{"formula": "rhombohedral GaLaO3", "sg": "R-3c", "xc": "Boltzmann equation in r²SCAN", "share of the lattice thermal conductivity that is tunnelling between modes at 300 K by the Boltzmann equation in r2SCAN [%]": 16.00, "ratio of the best direction's lattice thermal conductivity to the worst's at 300 K by the Boltzmann equation in r2SCAN": 1.29, "lattice thermal conductivity in its worst direction at 300 K by the Boltzmann equation in r2SCAN [W/(m K)]": 3.13, "mean width of the phonons, as a share of their frequency, in r2SCAN at 300 K [%]": 3.7, "mean lattice thermal conductivity at 300 K by the Boltzmann equation in r2SCAN [W/(m K)]": 3.42}
{"formula": "O7Sc2Ti2", "sg": "C2/m", "xc": "Boltzmann equation in r²SCAN", "share of the lattice thermal conductivity that is tunnelling between modes at 300 K by the Boltzmann equation in r2SCAN [%]": 8.07, "ratio of the best direction's lattice thermal conductivity to the worst's at 300 K by the Boltzmann equation in r2SCAN": 1.21, "lattice thermal conductivity in its worst direction at 300 K by the Boltzmann equation in r2SCAN [W/(m K)]": 6.42, "mean width of the phonons, as a share of their frequency, in r2SCAN at 300 K [%]": 2.9, "mean lattice thermal conductivity in r2SCAN at 300 K [W/(m K)]": 6.93}
{"formula": "In2Se4Zn", "sg": "I-4", "xc": "Boltzmann equation in r²SCAN", "share of the lattice thermal conductivity that is tunnelling between modes at 300 K by the Boltzmann equation in r2SCAN [%]": 1.20, "ratio of the best direction's lattice thermal conductivity to the worst's at 300 K by the Boltzmann equation in r2SCAN": 1.18, "lattice thermal conductivity in its worst direction at 300 K by the Boltzmann equation in r2SCAN [W/(m K)]": 4.79, "mean width of the phonons, as a share of their frequency, at 300 K by the Boltzmann equation in r2SCAN [%]": 0.87, "mean lattice thermal conductivity at 300 K by the Boltzmann equation in r2SCAN [W/(m K)]": 5.07, "mean lattice thermal conductivity in r2SCAN at 300 K in grains of 20 nm [W/(m K)]": 1.42}
{"formula": "zircon-type O4SiZr", "xc": "Boltzmann equation in r²SCAN", "share of the lattice thermal conductivity that is tunnelling between modes at 300 K by the Boltzmann equation in r2SCAN [%]": 1.66, "ratio of the best direction's lattice thermal conductivity to the worst's at 300 K by the Boltzmann equation in r2SCAN": 1.20, "lattice thermal conductivity in its worst direction at 300 K by the Boltzmann equation in r2SCAN [W/(m K)]": 20.20, "mean width of the phonons, as a share of their frequency, in r2SCAN at 300 K [%]": 0.9, "mean lattice thermal conductivity at 300 K by the Boltzmann equation in r2SCAN [W/(m K)]": 21.52, "experiment": "thermal conductivity 5.02 W/(m K) (zircon, ceramic, 298 K)"}
{"formula": "Ge3Se14Sm6", "sg": "P3", "xc": "Boltzmann equation in r²SCAN+rVV10", "share of the lattice thermal conductivity that is tunnelling between modes at 300 K by the Boltzmann equation in r2SCAN [%]": 18.81, "ratio of the lattice thermal conductivity in r2SCAN with dispersion forces at 300 K in the best direction to that in the worst": 1.11, "lattice thermal conductivity in r2SCAN with dispersion forces at 300 K in the worst direction [W/(m K)]": 1.14, "mean width of the phonons, as a share of their frequency, in r2SCAN with dispersion forces at 300 K [%]": 2.1, "mean lattice thermal conductivity at 300 K by the Boltzmann equation in r2SCAN [W/(m K)]": 1.19}
{"formula": "SrAl2O4", "sg": "P21", "xc": "Boltzmann equation in r²SCAN", "share of the lattice thermal conductivity that is tunnelling between modes at 300 K by the Boltzmann equation in r2SCAN [%]": 20.46, "ratio of the best direction's lattice thermal conductivity to the worst's at 300 K by the Boltzmann equation in r2SCAN": 1.15, "lattice thermal conductivity in r2SCAN at 300 K in the worst direction [W/(m K)]": 2.51, "mean width of the phonons, as a share of their frequency, at 300 K by the Boltzmann equation in r2SCAN [%]": 2.25, "mean lattice thermal conductivity at 300 K by the Boltzmann equation in r2SCAN [W/(m K)]": 2.73}
{"formula": "Al4GaSb5", "sg": "Imm2", "xc": "Boltzmann equation in r²SCAN", "share of the lattice thermal conductivity that is tunnelling between modes at 300 K by the Boltzmann equation in r2SCAN [%]": 0.43, "ratio of the best direction's lattice thermal conductivity to the worst's at 300 K by the Boltzmann equation in r2SCAN": 1.30, "lattice thermal conductivity in its worst direction at 300 K by the Boltzmann equation in r2SCAN [W/(m K)]": 32.91, "mean width of the phonons, as a share of their frequency, at 300 K by the Boltzmann equation in r2SCAN [%]": 0.30, "mean lattice thermal conductivity in r2SCAN at 300 K [W/(m K)]": 37.8}
{"formula": "La3GaO6", "sg": "Cmc21", "xc": "Boltzmann equation in r²SCAN", "share of the lattice thermal conductivity that is tunnelling between modes at 300 K by the Boltzmann equation in r2SCAN [%]": 11.48, "ratio of the best direction's lattice thermal conductivity to the worst's at 300 K by the Boltzmann equation in r2SCAN": 1.64, "lattice thermal conductivity in its worst direction at 300 K by the Boltzmann equation in r2SCAN [W/(m K)]": 2.54, "mean width of the phonons, as a share of their frequency, at 300 K by the Boltzmann equation in r2SCAN [%]": 2.57, "mean lattice thermal conductivity in r2SCAN at 300 K [W/(m K)]": 3.23}